Cp2MoH2_ads → CpMoH2_ads + Cp_ads on Mo(321) precovered with 10.8 nm⁻² of H, cell cross-section 1.67 nm^2 / rev-vdW-DF2 (remark: this method missed its lab check on clean surfaces' barriers) / energy of the transition state relative to the gas-phase reactant: -3.11 eV / energy of the transition state less that on the clean surface, both relative to the gas: 1.43 eV
elementary step Ir(CH<sub>2</sub>CHCH<sub>2</sub>)<sub>3</sub>* → Ir(CH<sub>2</sub>CHCH<sub>2</sub>)<sub>2</sub>(CH<sub>2</sub>CCH<sub>2</sub>)* + H* on CH<sub>3</sub>C-covered Ir(111) with 5.0 preadsorbed CH<sub>3</sub>C per nm², cell cross-section 1.61 nm^2 / RPBE//rev-vdW-DF2 (remark: the barrier may be too low, as DFT didn't follow the whole path; any barrier to entering the layer is left out) / energy of the transition state relative to the gas-phase reactant: 2.07 eV
reaction Ru(C6H6)(tmm)* → Ru(cyclo[CCHCHCHCHCH])(tmm)* + H* on Ru(0001) precovered with 3.1 tmm per nm², 1.59 nm² cell, tmm: trimethylenemethane / RPBE//rev-vdW-DF2 (remark: the barrier may be too high, as the path starts above the reactants' lowest state) / energy of the transition state relative to the gas-phase reactant: 3.86 eV